First-principles data

Al3Pd3PtGe (space group R3), neutral platinum monovacancy (V_Pt), 32 atoms per supercell
functional: HISS
density of states within about 0.4 eV of the Fermi level: 0.149 states/eV per atom

GaAuBa3 (space group Fmmm), neutral barium monovacancy (V_Ba) (4-fold site), 30 atoms per supercell
functional: vdW-DF3-opt2
density of states within about 0.4 eV of the Fermi level: 0.859 states/eV per atom

Pd4BaB (space group Pnma), gold-on-palladium substitution (Au_Pd) (11-fold site), 1/16 substitution
functional: r2SCAN
density of states within about 0.4 eV of the Fermi level: 0.295 states/eV per atom

SnZrHf (space group P31m), titanium-on-hafnium substitution (Ti_Hf), 1/9 substitution
functional: SOGGA
density of states within about 0.4 eV of the Fermi level: 0.604 states/eV per atom

AlZn4Sr2Ge3 (space group P-4m2), neutral strontium monovacancy (V_Sr), 30 atoms per supercell
functional: r2SCAN+D3(BJ)
density of states within about 0.4 eV of the Fermi level: 0.239 states/eV per atom

In3Au12Cr (space group P4/mmm)
functional: r2SCAN
density of states within about 0.4 eV of the Fermi level: 0.342 states/eV per atom
spin polarisation near the Fermi level: -1.17 %
largest spin moment on one atom: 4.025 μB

ordered Sn0.25Si0.75 (space group P3m1)
functional: r2SCAN+SOC
density of states within about 0.4 eV of the Fermi level: 0.078 states/eV per atom

CrFrN2 (space group Fd-3m), neutral chromium monovacancy (V_Cr), 32 atoms per supercell
functional: HSE06
density of states within about 0.4 eV of the Fermi level: 0.160 states/eV per atom

Hf4N (space group Cmmm)
functional: WC
density of states within about 0.4 eV of the Fermi level: 0.557 states/eV per atom

MoSi2-type Au2Al (space group I4/mmm), Pt substituting for Al, 1 in 9
functional: HSE06
density of states within about 0.4 eV of the Fermi level: 0.222 states/eV per atom

In5NiLa3 (space group P31m)
functional: HSE06
density of states within about 0.4 eV of the Fermi level: 0.375 states/eV per atom

CrMo7 (space group R-3m), tungsten-on-chromium substitution (W_Cr), 1/4 substitution
functional: PBEsol
density of states within about 0.4 eV of the Fermi level: 0.722 states/eV per atom

ZnPd7As2Te2 (space group I4/mmm), lead-on-arsenic substitution (Pb_As), 1/4 substitution
functional: HSE12s
density of states within about 0.4 eV of the Fermi level: 0.328 states/eV per atom

Ni7B3 (space group P6_3mc), neutral nickel monovacancy (V_Ni) (site 1 of 3), 40 atoms per supercell
functional: HSE06
density of states within about 0.4 eV of the Fermi level: 0.327 states/eV per atom

Al3La9N2 (space group P-3m1)
functional: PBEsol
density of states within about 0.4 eV of the Fermi level: 0.902 states/eV per atom

Zr2Hf3CN4 (space group C2/m), neutral hafnium monovacancy (V_Hf) (site 1 of 2), 30 atoms per supercell
functional: PBEsol
density of states within about 0.4 eV of the Fermi level: 0.235 states/eV per atom

La2RhSi3 (space group P6/mmm), Al substituting for Si, 1 in 12
functional: PBEsol
density of states within about 0.4 eV of the Fermi level: 0.497 states/eV per atom

W3TaSe8 (space group Imm2), neutral antisite tantalum on the tungsten sublattice (Ta_W) (site 2 of 2), 24 atoms per supercell
functional: r2SCAN+D3(BJ)
density of states within about 0.4 eV of the Fermi level: 0.300 states/eV per atom

Sb8Se3 (space group C2/m), tellurium-on-selenium substitution (Te_Se) (3-fold site), 1/9 substitution
functional: rVV10
density of states within about 0.4 eV of the Fermi level: 0.181 states/eV per atom

Al3Pd4La2Si (space group P-4m2), neutral palladium monovacancy (V_Pd) (site 1 of 3), 30 atoms per supercell
functional: HSE06
density of states within about 0.4 eV of the Fermi level: 0.463 states/eV per atom

La6IrP2Se3 (space group P-1), neutral H interstitial, 36-atom cell
functional: r2SCAN+SOC
density of states within about 0.4 eV of the Fermi level: 0.479 states/eV per atom

HfAgZn14 (space group Amm2), neutral Zn vacancy (next to 12 Zn), 32-atom cell
functional: HSE06
density of states within about 0.4 eV of the Fermi level: 0.265 states/eV per atom

InRuNb6 (space group Pm-3)
functional: HSE06
density of states within about 0.4 eV of the Fermi level: 0.574 states/eV per atom

Ca2Au8Sn (space group P-1), Pt substituting for Au (site 4 of 4), 1 in 24
functional: r2SCAN
density of states within about 0.4 eV of the Fermi level: 0.323 states/eV per atom

PbO2 (space group Pnma), aluminum-on-lead substitution (Al_Pb), 1/8 substitution
functional: LDA
density of states within about 0.4 eV of the Fermi level: 0.611 states/eV per atom

YScSe2 (space group R3m), neutral H interstitial, 28-atom cell
functional: v2-sregTM
density of states within about 0.4 eV of the Fermi level: 0.474 states/eV per atom

Sc6As3Sb2Bi (space group C2/m)
functional: HSE06
density of states within about 0.4 eV of the Fermi level: 0.123 states/eV per atom

AlZnCo2Ir2Ti2 (space group P-4m2)
functional: PBEsol
density of states within about 0.4 eV of the Fermi level: 0.459 states/eV per atom
spin polarisation near the Fermi level: 38.47 %
largest spin moment on one atom: 0.559 μB

Y2Pt3ZnGa4 (space group P-4m2), neutral Zn-on-Y antisite, 30-atom cell
functional: r2SCAN+SOC
density of states within about 0.4 eV of the Fermi level: 0.445 states/eV per atom

GaTa2C MAX phase (space group P6_3/mmc), chromium-on-tantalum substitution (Cr_Ta), 1/16 substitution
functional: HSE12
density of states within about 0.4 eV of the Fermi level: 0.257 states/eV per atom

MoNb2Ge2 (space group P4/mbm)
functional: AM05
density of states within about 0.4 eV of the Fermi level: 0.653 states/eV per atom

AlCu4Sc (space group F-43m), silicon-on-aluminum substitution (Si_Al), 1/4 substitution
functional: PBEsol
density of states within about 0.4 eV of the Fermi level: 0.281 states/eV per atom